Computed values

formula & symmetry & theory & remark & magnetization M [μ_B/atom] \\
\hline
Cd1 S4 Ti2 & Fd-3m & DFT (r2SCAN) & - & 0.29 \\
ReCl4 & P2/m & r2SCAN+rVV10 & - & 0.00 \\
Cs4Bi2MnCl12 & R-3m & r2SCAN+U+rVV10 & the magnetic order is undecided & 0.00 \\
Bi4 Co1 Ni1 O8 & P4/n & r2SCAN+U & - & 0.00 \\
B2 Cr3 Re1 & Fdd2 & DFT (r2SCAN) & - & 0.00 \\
Ge1 Lu1 V1 & I4/mmm & DFT (r2SCAN) & - & 0.15 \\
Ba1 Co5 Ga6 & P6/mmm & DFT (r2SCAN) & the magnetic order is undecided & 0.00 \\
Co3 Cr1 Sb3 Ta2 & Imm2 & DFT (PBE) & - & 0.44 \\